First-principles data

[PBEsol on HSE06 geometries] alpha-Al2O3 [R-3c], La on Al's site next to Mg on Al's site, charge 0, spin 1/2, about C1 symmetry, nucleus: Al with 6 O at 1.79 to 2.00 Å, 1.97 Å from the atom with the most spin (remark: the isotropic part lacks core polarization): isotropic ²⁷Al hyperfine coupling a = -11.9 MHz, axial ²⁷Al hyperfine coupling b (A∥ = a + 2b) = 0.64 MHz
[r²SCAN on HSE06 geometries] wurtzite AlN, hafnium atom occupying an aluminum lattice site complexed with a scandium atom occupying an aluminum lattice site, charge -1, spin 1, about Cs symmetry, nucleus: Al with 4 N at 1.87 to 1.92 Å, 4.63 Å from the atom with the most spin (remark: the isotropic part lacks core polarization): isotropic ²⁷Al hyperfine coupling a = 7.61 MHz, axial ²⁷Al hyperfine coupling b (A∥ = a + 2b) = 0.44 MHz